| formula | symmetry | method | remark | formation energy from the elements [eV/atom] |
|---|---|---|---|---|
| Sc5LuSiSe3S2 | Cm | r²SCAN | - | -1.80 |
| ZrAu6Al | P4/mmm | MACE-MPA-0 (machine-learned potential) | - | -0.25 |
| ZrAg2Se3 | Cmc21 | MACE-MPA-0 (machine-learned potential) | - | -0.59 |
| WNi2 | I4/mmm | WC | - | -0.03 |
| Ta2MgBa3S9 | P-3m1 | LDA | doubtful: it includes the strain energy of another functional's geometry | -1.63 |
| ordered AlP0.5As0.5 | P1 | r²SCAN | - | -0.68 |
| Zn7Se5Te2 | R3m | MACE-MPA-0 (machine-learned potential) | - | -0.64 |
| HfSe2 | Pnma | rev-vdW-DF2 | - | -1.15 |
| PbPdTi | F-43m | SCAN | - | -0.51 |
| GeSiC | Ima2 | PET-OMAD-S (machine-learned potential) | - | 0.47 |
| InLuS3 | Cmc21 | HSE06+D3(BJ) | doubtful: it includes the strain energy of another functional's geometry | -1.56 |
| Ag2P2S7 | C2/m | MACE-MPA-0 (machine-learned potential) | - | 0.06 |
| Sc6SnGeSe4 | C2/m | SevenNet-l3i5 (machine-learned potential) | - | -1.33 |
| Ba5Sb2OS | P4/mmm | r²SCAN | - | -1.88 |
| Rh5Fe2Si | Pbam | HSE | - | -0.65 |
| AlPtCuRu | F-43m | PET-OMat-S (machine-learned potential) | - | -0.16 |
| Ti5Sb | Cmmm | MACE-MPA-0 (machine-learned potential) | doubtful: it relaxed to a cell whose proportions differ from the given one's by over 8% | -0.23 |
| Fe2As2O7 | P21/c | r²SCAN | doubtful: it includes the strain energy of another functional's geometry | -1.36 |
| Ni2CoWGe2 | P4mm | GGA-PBEsol | - | -0.02 |
| Al3IrTa2 | P63/mmc | GGA-PBEsol | - | -0.57 |
| GaAlNi2Ca | I-4m2 | BEEF-vdW | - | -0.40 |
| TlTe2 | C2/m | PET-OMAD-S (machine-learned potential) | - | -0.03 |
| HfCs4O4 | C2/m | MACE-MPA-0 (machine-learned potential) | - | -1.83 |
| CrFeAl | I4mm | SevenNet-l3i5 (machine-learned potential) | doubtful: it relaxed to a cell whose proportions differ from the given one's by over 8% | -0.25 |